DFT results

* beta-Si3N4 (P63/m), interstitial Fe, charge +2, spin 2, about Ci symmetry, nucleus: Si with 4 N at 1.72 to 1.78 Å, 3.47 Å from the atom with the most spin, mean of 2 alike, the 2nd highest in isotropic coupling's size of 3 such: r²SCAN on HSE06 geometries (remark: the isotropic part lacks core polarization) isotropic HFCC of ²⁹Si -0.34 MHz, ²⁹Si anisotropic hyperfine parameter b (with A∥ = a + 2b) -0.35 MHz